Compound  Symmetry  System  Functional  Remark  Result  lab value
WMo2  Fmmm  (001) surface, 19.9 Å film  r²SCAN  doubtful: it includes the strain energy of another functional's geometry  surface energy 3.06 J/m²  -
ordered W0.5Mo0.5S1.5Te0.5  -  point defect Ta_{W} in a sheet, 16.7% Ta doping  LDA  -  calculated widest gap near the Fermi level 1.226 eV; calculated gap between filled and empty levels 0.000 eV  -
KNaNiF6  F-43m  -  HSE06  -  calculated band gap 4.11 eV  -
In2GeSiO7  Cm  point defect Hg_{In}, 1 out of 8  r²SCAN  -  net spin moment of the cell 1 μB; largest spin moment on one atom 0.166 μB  -
Ta2WMo2  I4mm  -  PET-OMAD-S (machine-learned potential)  -  shear modulus (Hill average) 81.57 GPa; Young's modulus (Hill average) 219.1 GPa; elastic constant C11 369.0 GPa; elastic constant C12 168.1 GPa; elastic constant C13 162.3 GPa; elastic constant C33 368.9 GPa  -
Sc2InN3  Immm  (001) surface, 9.6 Å film  GGA-PBEsol  -  surface energy 2.71 J/m²  -
Ga2AlP3  P3m1  (11-20) surface, 5.8 Å film  GGA-PBE  -  calculated band gap 0.54 eV  -
Mn2FeGe  Ama2  -  PET-OMat-S (machine-learned potential)  without LO-TO splitting  top optical phonon 300 cm⁻¹  -
ScGaO3  R-3  (11-20) surface, 10.4 Å film  GGA-PBE  -  calculated smallest direct gap 3.070 eV  -
Hf3SnS8  P-3m1  -  r²SCAN+D3(BJ)  -  highest zone-centre vibration of the computed cell 338.2 cm⁻¹; energy of mixing from HfS2 and SnS2 in the P-3m1 structure 46.26 meV/atom  -
InTaS2Se2  P21/c  (001) surface, 6.3 Å thick  PET-OMAD-S (machine-learned potential)  -  surface energy 0.32 J/m²  -
Ag2S  Cmcm  point defect As_{S}, 25% As doping, -1% biaxial strain in the (001) plane  r²SCAN+rVV10  -  calculated widest gap near the Fermi level 0.375 eV; calculated gap between filled and empty levels 0.000 eV  undoped Ag2S (monoclinic, P21/c): band gap = 1.0 eV
diamond-cubic Ge  Fd-3m  -  CHGNet 0.3.0 (machine-learned potential)  -  longitudinal speed of sound in a polycrystal 3.412 km/s; transverse speed of sound in a polycrystal 0.875 km/s; elastic Debye temperature 103.3 K  longitudinal speed of sound = 5.41 km/s, transverse speed of sound = 3.2 km/s (cubic), Debye temperature = 366 K (cubic, 300 K)
ZrSnS4  -  sheet  GGA-PBE  -  electron affinity 6.29 eV  -
ordered HfSnSe2Te1.5S0.5  -  sheet  GGA-PBEsol  -  calculated band gap 0.00 eV  -
HfNbCN  R3m  Mo substituting for Nb, 1 in 7  GGA-PBE  -  density of states within about 0.4 eV of the Fermi level 0.330 states/eV per atom  -